DFT results

We ran HSE06 on orthorhombic BiCu₂SbS₄ (Pmc2₁, No. 26) and found that its calculated band gap is 1.43 eV.

When alpha-LiAlO2 (R-3m) is calculated with HSE06, the calculated band gap is 8.45 eV.

We ran HSE06 on tetragonal MgGa₂GeP₄ (I4̄2m, No. 121) and found that its calculated band gap is 2.21 eV.

When orthorhombic TiTa₂Si₆ (C222, No. 21) is calculated with r²SCAN, the calculated band gap is 0.00 eV.

We ran HSE06 on trigonal CaMgBiI (P3m1, No. 156) and found that its calculated band gap is 1.86 eV.

When triclinic Ba₇Bi₂V₆O₂₅ (P1, No. 1) is calculated with HSE06, the calculated band gap is 4.04 eV.

When cubic PtSiS (P2₁3, No. 198) is calculated with HSE06, the calculated band gap is 1.97 eV.

We ran r2SCANh on rhombohedral TlCuZn₁₂S₁₄ (R3, No. 146) and found that its calculated band gap is 1.65 eV.

When MgBe3S4 (Pmn21) is calculated with DD-RSH-CAM, the calculated band gap is 5.68 eV.

When tetragonal Mg₆Zn₅Ga₂Sb₂O₁₈F₂ (I4̄, No. 82) is calculated with HSE06, the calculated band gap is 3.70 eV.

When monoclinic Na₅Au₃Hf₄O₁₂ (C2/m, No. 12) is calculated with an optimally tuned hybrid with spin-orbit coupling, the calculated band gap is 3.90 eV.

When monoclinic Sr₂Bi₂HfTa₂O₁₂ (Pc, No. 7) is calculated with HSE06, the calculated band gap is 3.69 eV.

When orthorhombic SnWO₄ is calculated with HSE06, the calculated band gap is 2.11 eV. Measurements on it find a band gap of 1.7 eV (α (orthorhombic), indirect, approximate).

When rhombohedral ScInF₆ (R3̄, No. 148) is calculated with r2SCAN0, the calculated band gap is 9.82 eV.

When triclinic ordered Ga₀.₅Al₀.₅Te (P1̄, No. 2) is calculated with HSE06, the calculated band gap is 1.97 eV.

We ran HSE06 on orthorhombic LaNb₃O₉ (Pna2₁, No. 33) and found that its calculated band gap is 3.67 eV. When LaNb3O9 (perovskite) is measured, the band gap is 3.22 eV.